[rev-vdW-DF2] SiH3SiH2 on Si-terminated tetragonal WSi2(112) with 14.5 preadsorbed F atoms per nm², in-plane cell area 1.24 nm² (remark: the surface itself rearranges; the layer rearranges into a higher form than its reference, and a lower one may exist; the layer has a lower arrangement that the search missed; may include a further rebuilding of the surface): shortest silicon-silicon bond from adsorbate to surface = 2.40 Å, longest intra-adsorbate Si-H bond length = 1.50 Å, Si–Si bond distance in the adsorbate = 2.35 Å